DFT results

At the HSEsol level, orthorhombic Cs20IrAs3S16F8 (Amm2) shows a magnetic moment of 0.00 μB/atom.

According to DFT-PBEsol, tetragonal PbCu16Be7Ge8Te32 (P-4) has a magnetic moment of 0.00 μB/atom.